Simulation summary

At the DD-PBE0 on HSE06 geometries level, Sn_Si-N_Si in diamond cubic Si (charge 0, spin 1/2, about C3v symmetry, nucleus: Si with 4 Si at 2.35 to 2.36 Å, 6.0 Å from the atom with the most spin, mean of 3 alike) (remark: the isotropic part lacks core polarization) shows a ²⁹Si isotropic hyperfine coupling constant of -19.2 MHz and an anisotropic ²⁹Si hyperfine constant b (A∥ = a + 2b) of -1.50 MHz.